DFT results

self-consistent phonons (a learned potential corrected by r2SCAN, on DFT's structure as the potential relaxed it when warm) predicts that CuPd<sub>2</sub>Li<sub>3</sub>H<sub>9</sub> [No. 164] (temperature: 10) has a minimum static SCPH frequency in the supercell at 10 K with a machine-learned potential corrected to r2SCAN of 66 cm⁻¹, a lowest cell-doubling ω<sub>static</sub> (SCPH, 10 K, r2SCAN-corrected MLP) of 78 cm⁻¹, a static SCPH frequency of the lowest zone-center optical mode at 10 K using an r2SCAN-corrected MLIP of 141 cm⁻¹, an anharmonicity measure σ including zero-point motion at 10 K from SCPH with an r2SCAN-corrected potential of 0.37, a V(10 K) from SCPH with an ML potential corrected to r²SCAN of 8.29 Å³ per atom and a SCPH lattice vibrational free energy at 10 K (r2SCAN-corrected machine-learned force field) of 112.7 meV per atom.